Task: estimate the r²SCAN+rVV10 result for amorphous Sc50Y50 oxide (remark: a learned potential made the glass; this method failed its lab check; its conductivities tend to be low).
Answer: AF thermal conductivity at 600 K 1.17 W/m-K

Task: estimate the r²SCAN+rVV10 result for amorphous La50Nb25Ta25 oxide (remark: a learned potential made the glass).
Answer: density 6.373 g/cc, elastic modulus 84.554 GPa, mean cationic coordination number ⟨CN⟩ 6.536, mean nearest-neighbour bond distance 2.282 angstrom and energy of formation -3.408 eV atom⁻¹